First-principles data

Crystal, Space group, Theory, Remark, "E_mix (ref. Mg2AsBr and Mg2AsCl, both R-3m) [meV/atom]"
Mg8As4BrCl3, R-3m, PBE, doubtful: the cell and its end members may not have kept one structure, 2.057